We ran transition-state theory on HSE06-D3(BJ)//r2SCAN+rVV10 on the reaction O-H* + HfCl4 → O-HfCl3* + HCl at a full inhibitor layer of butyltrihydroxysilane (bound by Si(nBu)(OH)3 + H* → SiC4H11O2* + H2O; 2.8 per nm²) on amorphous SiO2 with 4.1×10¹⁴ OH/cm² (cell footprint 1.45 nm², gas pressure set to 10 Pa) (remark: not checked against measurements; one patch of a glass that a learned potential made; the slab has a lower form; with estimated vibrations) and found that its log10(k/s⁻¹) from the adsorbed state at 250 °C is 1.1. We ran transition-state theory on rev-vdW-DF2//r2SCAN+rVV10 on the reaction MoCl5 → MoCl4* + Cl* at a full inhibitor layer of benzotriazole (bound by benzotriazole + OH* → C6H4N3* + H2O; 3.6 per nm²) on amorphous Al2O3 with 7.2×10¹⁴ OH/cm² (cell footprint 1.11 nm², gas pressure set to 10 Pa) (remark: not checked against measurements; a structure isn't fully relaxed; from a constrained structure, not a true saddle; one patch of a glass that a learned potential made; the slab has a lower form; the top may be a constrained point on the way into the layer; with estimated vibrations) and found that its log10(k/s⁻¹) from the adsorbed state at 400 °C is -16.9. When the reaction O-[C4H12NSi]* + HfCp2Cl2 → O-Hf(C5H5)2Cl* + [C4H12NSi]Cl (HfCp2Cl2 = dichlorobis(cyclopentadienyl)hafnium) at a full inhibitor layer of bis(dimethylamino)dimethylsilane (bound by SiMe2(NMe2)2 + H* → SiC4H12N* + C2H7N; 1.7 per nm²), less one molecule per cell, on amorphous HfO2 with 6.7×10¹⁴ OH/cm² (cell footprint 1.19 nm², gas pressure set to 10 Pa) is calculated with transition-state theory on ωB97M-V//r2SCAN+rVV10 (remark: not checked against measurements; an unconfirmed saddle; one patch of a glass that a learned potential made; with estimated vibrations), the log10(k/s⁻¹) from the adsorbed state at 250 °C is -9.3. When the reaction [C5H4N]* + HfI4 → I* + [C5H4N]HfI3* at a full inhibitor layer of pyridine (bound by pyridine → C5H4N* + ½ H2; 4.7 per nm²), less one molecule per cell, on clean tungsten (110) surface (cell footprint 1.48 nm², gas pressure set to 10 Pa) is calculated with transition-state theory on optB88-vdW//r2SCAN+rVV10 (remark: not checked against measurements; from a constrained structure, not a true saddle; the top may be a constrained point on the way into the layer; with estimated vibrations), the log10(k/s⁻¹) from the adsorbed state at 250 °C is 1.4. We ran transition-state theory on optB88-vdW//r2SCAN+rVV10 on the reaction hexyne → C6H10* (in which the surface's Si-N bond parts; hexyne = 3-hexyne) on amorphous Si3N4 with 4.3×10¹⁴ cm⁻² NH2 and 4.3×10¹⁴ cm⁻² NH (cell footprint 1.16 nm², gas pressure set to 10 Pa) (remark: r2SCAN+rVV10 missed its lab check on sticking probabilities; its edge-sharing tetrahedra may be unusually reactive; one patch of a glass that a learned potential made; the adsorbed and transition states count from slightly different forms of the surface; the reference surface relaxed to a lower form; the slab has a lower form; the surface rearranged as it relaxed; with estimated vibrations) and found that its log10(k/s⁻¹) from the adsorbed state at 250 °C is -6.7. We ran transition-state theory on rev-vdW-DF2//r2SCAN+rVV10 on the reaction Ru(tmm)(CO)3 → Ru(tmm)(CO)2* + CO* (Ru(tmm)(CO)3 = tricarbonyl(trimethylenemethane)ruthenium) at a full inhibitor layer of 1-hexyne (bound by BuCCH → C6H9* + ½ H2; 6.3 per nm²), less one molecule per cell, on bare Ru(0001) (1.57 nm² cell, gas at 10 Pa) (remark: not checked against measurements; from a constrained structure, not a true saddle; other bonds change too; the top may be a constrained point on the way into the layer; with estimated vibrations) and found that its log10(k/s⁻¹) from the adsorbed state at 250 °C is -24.0. When the reaction [C6H4N3]* + MoO2Cl2 → Cl* + [C6H4N3]MoO2Cl* at a full inhibitor layer of benzotriazole (bound by benzotriazole → C6H4N3* + ½ H2; 5.0 per nm²), less one molecule per cell, on clean TiN(100) surface (cell footprint 1.78 nm², gas pressure set to 10 Pa) is calculated with transition-state theory on optB88-vdW//r2SCAN+rVV10 (remark: not checked against measurements; an unconfirmed saddle; its electronic state is in doubt; with estimated vibrations), the log10(k/s⁻¹) from the adsorbed state at 400 °C is -1.8.